Task: estimate the DFT-PBEsol result for a neutral Ni vacancy in MnNi2Zn (Fm-3m) (32-atom cell, from the pure elements).
Answer: formation energy E_f 1.1 eV

Task: estimate the SOGGA result for a neutral titanium-site vacancy (V_Ti) (site 3 of 4) in monoclinic Ti₅Nb₃C₄ (Cm) (24-atom cell, from the pure elements) (remark: doubtful: it includes the strain energy of another functional's geometry).
Answer: formation energy E_f 4.7 eV

Task: estimate the DFT (LDA) result for a neutral oxygen-site vacancy (V_O) (next to 4 Cu) in cubic Cu₅ZnO₈ (F-43m) (28-atom cell, from the pure elements) (remark: doubtful: it includes the strain energy of another functional's geometry).
Answer: formation energy E_f 1.0 eV

Task: estimate the BEEF-vdW result for a neutral Tl interstitial in ThTl2F6 (P-62m) (27-atom cell, from the pure elements) (remark: doubtful: it includes the strain energy of another functional's geometry).
Answer: formation energy E_f 2.9 eV

Task: estimate the DFT-r2SCAN result for a neutral Al interstitial in Ga7AlN6P2 (P3m1) (48-atom cell, from the pure elements).
Answer: formation energy E_f 1.1 eV

Q: What does DFT-HSE06 give for a neutral Ti vacancy (15-fold site) in Ti5Pt3 (P63/mcm) (32-atom cell, Ti-rich) (remark: doubtful: it includes the strain energy of another functional's geometry)?
A: The formation energy E_f is 3.9 eV.

Task: estimate the DFT-PBEsol result for a neutral iron-site vacancy (V_Fe) in cubic DyFe₄Cu₃O₁₂ (Im-3) (40-atom cell, from the pure elements).
Answer: formation energy E_f 3.6 eV

Q: What does DFT-HSE06 give for a neutral tungsten-site vacancy (V_W) (site 3 of 6) in orthorhombic ZrTaW₁₄ (Cmmm) (32-atom cell, from the pure elements) (remark: doubtful: it includes the strain energy of another functional's geometry)?
A: The formation energy E_f is 3.7 eV.

Task: estimate the DFT-PBEsol result for a neutral H vacancy (site 2 of 2) in HfSeH2 (R3m) (32-atom cell, from the pure elements) (remark: doubtful).
Answer: formation energy E_f 0.4 eV

Task: estimate the DFT-PBEsol result for a neutral arsenic self-interstitial (Asᵢ) in rhombohedral CuGeAsTe (R3m) (28-atom cell, from the pure elements).
Answer: formation energy E_f 1.5 eV

Task: estimate the LAK result for neutral antisite tin on the tellurium sublattice (Sn_Te) (next to 2 Ba and 4 Sn) in orthorhombic BaSn₂Te₃ (Pmc2₁) (24-atom cell, from the pure elements) (remark: doubtful: it includes the strain energy of another functional's geometry).
Answer: formation energy E_f 2.2 eV

Task: estimate the TM result for a neutral platinum self-interstitial (Ptᵢ) in trigonal Sr₆RhPt (P-31c) (32-atom cell, from the pure elements) (remark: doubtful: it includes the strain energy of another functional's geometry).
Answer: formation energy E_f -0.7 eV

Task: estimate the DFT (LDA) result for a neutral interstitial boron atom (Bᵢ) in rhombohedral Y₃Cu₂Ga₇ (R-3m) (48-atom cell, from the pure elements) (remark: doubtful: it includes the strain energy of another functional's geometry).
Answer: formation energy E_f 1.9 eV

Task: estimate the DFT-HSE06 result for neutral antisite gallium on the zinc sublattice (Ga_Zn) (4-fold site) in tetragonal YZn₂Ga₂ (P4/nmm) (30-atom cell, from the pure elements) (remark: doubtful: it includes the strain energy of another functional's geometry).
Answer: formation energy E_f 0.0 eV

Task: estimate the DFT (LDA) result for neutral antisite silicon on the germanium sublattice (Si_Ge) (site 5 of 11) in monoclinic Sn₂Ge₁₁Si₃ (Pm) (32-atom cell, from the pure elements).
Answer: formation energy E_f 0.1 eV

Task: estimate the BEEF-vdW result for a neutral Cu interstitial in In3AlP2As2 (C2) (32-atom cell, from the pure elements) (remark: doubtful: it includes the strain energy of another functional's geometry).
Answer: formation energy E_f 1.7 eV

Task: estimate the HSE06+D3(BJ) result for a neutral antimony-site vacancy (V_Sb) (site 2 of 4) in triclinic Bi₂Sb₄Se₄Te₅ (P1) (30-atom cell, from the pure elements) (remark: doubtful: it includes the strain energy of another functional's geometry).
Answer: formation energy E_f 2.3 eV

Q: What does DFT-HSE06 give for neutral antisite phosphorus on the gallium sublattice (P_Ga) in orthorhombic GaAl₃P₃As (Amm2) (32-atom cell, from the pure elements) (remark: doubtful: it includes the strain energy of another functional's geometry)?
A: The formation energy E_f is 3.0 eV.

Task: estimate the r²SCAN+rVV10 result for a neutral oxygen-site vacancy (V_O) in trigonal AcCoOsO₆ (P312) (27-atom cell, from the pure elements) (remark: doubtful: it includes the strain energy of another functional's geometry).
Answer: formation energy E_f 3.6 eV

Q: What does DFT-PBEsol give for a neutral aluminum-site vacancy (V_Al) (8-fold site) in tetragonal Co₂AgAl₃ (P4/mmm) (24-atom cell, from the pure elements)?
A: The formation energy E_f is 3.2 eV.

Q: What does BEEF-vdW give for a neutral palladium-site vacancy (V_Pd) in tetragonal FePt₆Pd (P4/mmm) (32-atom cell, from the pure elements) (remark: doubtful: it includes the strain energy of another functional's geometry)?
A: The formation energy E_f is 0.8 eV.

Q: What does DFT-HSE06 give for a neutral Cu-on-Pt antisite in PtAu2Cu3 (C2/m) (36-atom cell, from the pure elements) (remark: doubtful: it includes the strain energy of another functional's geometry)?
A: The formation energy E_f is 0.3 eV.

Q: What does AM05 give for a neutral arsenic-site vacancy (V_As) (site 4 of 4) in monoclinic In₃Al₃As₄Sb₂ (Cm) (36-atom cell, from the pure elements) (remark: doubtful: it includes the strain energy of another functional's geometry)?
A: The formation energy E_f is 2.5 eV.

Task: estimate the MACE-MPA-0 (machine-learned potential) result for a neutral yttrium-site vacancy (V_Y) in monoclinic K₂YSbTe₄ (P2/m) (32-atom cell, from the pure elements).
Answer: formation energy E_f 5.5 eV

Q: What does r²SCAN+SOC give for a neutral zirconium-site vacancy (V_Zr) (next to 5 Ge, 5 Ti and 5 Zr) in orthorhombic Zr₅Ti₅Ge₆ (Amm2) (32-atom cell, from the pure elements) (remark: doubtful: it includes the strain energy of another functional's geometry)?
A: The formation energy E_f is 3.5 eV.

Q: What does DFT-PBEsol give for a neutral Bi-on-Ag antisite (4-fold site) in Ba2YAg3Bi4 (P-4m2) (30-atom cell, from the pure elements)?
A: The formation energy E_f is -0.2 eV.

Q: What does rVV10 give for a neutral interstitial hydrogen atom (Hᵢ) in hexagonal WMo₂Se₂Te₄ (P-6m2) (36-atom cell, from the pure elements)?
A: The formation energy E_f is 0.6 eV.

Q: What does r²SCAN+SOC give for a neutral yttrium-site vacancy (V_Y) (next to 2 Sn and 4 Te) in tetragonal Y₅SnTe₄ (I4/m) (30-atom cell, from the pure elements) (remark: doubtful: it includes the strain energy of another functional's geometry)?
A: The formation energy E_f is 1.6 eV.

Q: What does DFT-HSE06 give for a neutral indium-site vacancy (V_In) (next to 2 As and 2 P) in orthorhombic In₃Ga₅P₅As₃ (Pmm2) (32-atom cell, from the pure elements) (remark: doubtful: it includes the strain energy of another functional's geometry)?
A: The formation energy E_f is 2.7 eV.

Q: What does PET-OMat-S (machine-learned potential) give for a neutral scandium-site vacancy (V_Sc) in rhombohedral Sc₆IrO₁₂ (R-3) (38-atom cell, from the pure elements)?
A: The formation energy E_f is 11.6 eV.

Task: estimate the DFT-HSE06 result for a neutral mercury-site vacancy (V_Hg) (next to 1 Se and 3 Te) in triclinic Hg₂Zn₅Se₂Te₅ (P1) (28-atom cell, from the pure elements) (remark: doubtful: it includes the strain energy of another functional's geometry).
Answer: formation energy E_f 2.2 eV

Q: What does DFT-PBEsol give for a neutral cadmium self-interstitial (Cdᵢ) in monoclinic Cs₂KCdF₆ (C2/m) (30-atom cell, from the pure elements)?
A: The formation energy E_f is -3.7 eV.